DFT results

Ti interstitial in a-HfO2 (charge +4, mean over cells' lowest sites) was studied in DFT (r2SCAN) (remark: this method missed its lab check; a learned potential made the glass), where its nearest-neighbor distance of Ti equals 1.80 angstrom.

Ti on Ga's site at the As core of the 90° Shockley partial in GaAs in F-43m (Burgers vector 1/6⟨112⟩, line along ⟨110⟩, glide plane (111), core structure: glide set, with the double-period reconstruction, one defect per 16.0 Å of line) was studied in DFT (r2SCAN), where its shortest bond length of Ti at the dislocation core in the -1 charge state equals 2.35 angstrom, its Löwdin atomic charge of Ti at the dislocation core (defect charge state -1) equals 0.88 e, its Hirshfeld μ(Ti), core site, charge state -1 equals 0.18 Bohr magnetons, its separation between the most favourable binding site and the centre of the dislocation core in charge state -1 equals 0.5 angstrom and its Voronoi excess volume, before segregation, of its most favourable core site at charge -1 equals 3.0 %.